With r²SCAN+rVV10, we obtain for MnS4Ta in #10 a Mn 3d PDOS at E_F (states/eV/Mn atom) of 0.35, a Ta 5d PDOS at E_F (states/eV/Ta atom) of 0.56 and a S 3p PDOS at E_F (states/eV/S atom) of 0.19. With r2SCAN, we obtain for BaPt6B4 in P-3m1 an interband imaginary permittivity ε″ at 3 eV of 7.5 and an interband imaginary permittivity ε″ at 5 eV of 8.4. Calculations on 2H-NbTe2 in #194 with r²SCAN+rVV10 yield a lightness (L*) of 69, an a* of -4, a CIELAB b* of 6 and a chroma (C*_ab) of 7. With r²SCAN+rVV10, we obtain for Br6CsLiTe in #149 an ab-plane effective electron mass of 3.4 m0 and an electron effective mass along the c axis of 2.6 m0. Calculations on CdHK2Sb in #11 with r²SCAN+rVV10 yield a m_e* along b of 0.12 m0, an electron mass 20° off the [101] direction of 0.51 m0 and an electron mass 13° off the [10−1] direction of 3.2 m0. Calculations on Eu2PbS3 in #164 with r²SCAN+rVV10 yield a reflectance at a wavelength of 450 nm of 21 %, a reflectance at a wavelength of 550 nm of 21 %, a reflectance at a wavelength of 633 nm of 22 % and a reflectance at a wavelength of 650 nm of 22 %. With r²SCAN+rVV10, we obtain for Ag3Cr(NH3)6(CN)6·2H2O in P-1 a valence-band hole effective mass at an angle of 18° to the reciprocal axis a* of 4.6 m0, a hole effective mass at 18° from the b axis of 14 m0 and an effective mass of holes at 2° to the c-axis of 42 m0. Calculations on BaRh2Cu3 in Cmcm with r2SCAN yield a V/N of 18.3 Å³/atom. With r2SCAN, we obtain for B2Co5MgSc2 in #127 a Sc 3d PDOS at E_F (states/eV/Sc atom) of 0.42, a Co 3d PDOS at E_F (states/eV/Co atom) of 0.45 and a B 2p PDOS at E_F (states/eV/B atom) of 0.14. With r²SCAN+SOC, we obtain for Cs3IO5 in #63 an energy separation of the spin-split valence bands of 0.00 meV, a coefficient α of the SOC-induced valence-band spin splitting of 0.00 eV Å, a conduction-band spin splitting Δ_c of 0.00 meV and a k-linear conduction-band spin-splitting coefficient of 0.00 eV Å. With r²SCAN+rVV10 shifted to the HSE06 gap, we obtain for Ag2CuPuCl8 in P-1 a static index of refraction (electronic only) of 2.39, a high-frequency dielectric constant of 5.70, an index of refraction at 589 nm of 1.95, a long-wavelength birefringence of 0.644, a birefringence Δn at 589 nm of 1.397 and a threshold energy for direct absorption of 1 per micrometer of 1.43 eV. With r2SCAN, we obtain for Mg2InUS6 in R3 an E_hull of 66 meV atom⁻¹, a cohesive energy per atom of 4.26 eV/atom, a crystal density of 4.48 g/cm³ and a formation energy per atom including spin-orbit coupling of -1.371 eV/atom. With r2SCAN, we obtain for MoO8P2 in #14 an effective mass of electrons of 4.70 m0. Calculations on C8H12FeN2O4S in Pmc21 with r²SCAN+rVV10 shifted to the HSE06 gap yield a static index of refraction (electronic only) of 1.64, a high-frequency dielectric constant of 2.68, an index of refraction at 589 nm of 1.66, a long-wavelength birefringence of 0.071, a birefringence Δn at 589 nm of 0.075 and an Abbe's number of 55. With r2SCAN, we obtain for hexagonal LiZnSb in P63mc a G of 31.5 GPa, a modulus of elasticity in tension of 78.5 GPa, a ν of 0.25, a crystal density of 5.31 g/cm³, an incompressibility K of 51.2 GPa and a universal anisotropy index A^U of 0.22. In the lab, it shows a density of 5.222 g/cm³ (GaGeLi type). With r²SCAN+U, we obtain for MgMnP2O7 in P-1 an effective mass of electrons of 0.59 m0. Calculations on As3Pd4Sr2Zn in #115 with r2SCAN yield an interband imaginary permittivity ε″ at 0.5 eV of 59, an interband imaginary permittivity ε″ at 0.75 eV of 29, an interband imaginary permittivity ε″ at 1 eV of 22, an interband imaginary permittivity ε″ at 1.25 eV of 19, an interband imaginary permittivity ε″ at 1.5 eV of 19 and an interband imaginary permittivity ε″ at 2 eV of 11. With r²SCAN+U, we obtain for K2O7RaU2 in #139 a magnitude of the spin contribution to the uranium magnetic moment in the presence of SOC of 0.79 Bohr magnetons. Calculations on In2La2Pd3Rh in #156 with r2SCAN yield a hyperbolic window width of 0.00 eV and an avg. Im ε_inter for λ from 800 to 2500 nm of 33. Calculations on Bi2InSe4 in #166 with r²SCAN+rVV10 yield an avg. Im ε_inter for λ from 800 to 2500 nm of 11. With r²SCAN+rVV10, we obtain for C2H6TeSBr4 in P-1 a Bader volume averaged over C sites of 10.9 Å^3, a Bader volume averaged over H sites of 6.4 Å^3, a Bader volume averaged over Te sites of 20.6 Å^3, a Bader volume averaged over S sites of 22.2 Å^3 and a Bader volume averaged over Br sites of 37.8 Å^3. Calculations on Pt3RhSb8 in #148 with r2SCAN yield a resistivity × MFP, worst axis of 32.2 ×10⁻¹⁶ Ω m². With r²SCAN+U, we obtain for O6Si2V in #61 a μ_0M_s of 0.11 T. Calculations on F6NiRb2Sr in #225 with r²SCAN+U yield an enthalpy of formation of -3.16 eV/atom.